Computed values

formula; case; theory; remark; Ga 2p BE shift vs. mean Ga BE of the defect-free film [eV]
low-density amorphous InGaZnO4 (4.75 g/cm³); "Ga atom (neighbours O at 1.83, 1.89 and 1.96 Å; H at 1.57 Å; nearest metal Ga at 3.00 Å; 1.57 Å from the defect) at an O vacancy holding two H (charge +2; as one H on metal and a hydroxyl; the missing O was bonded to 1 Ga and 2 Zn; nearest metals Ga at 1.8 Å, Zn at 2.5 Å, Zn at 2.8 Å, In at 3.1 Å and Ga at 3.7 Å)"; LAK ΔSCF on r2SCAN geometries; "not checked against measurements; a learned potential made the glass; without the cell's charged background, about 0.2 eV higher per unit of positive charge"; 1.23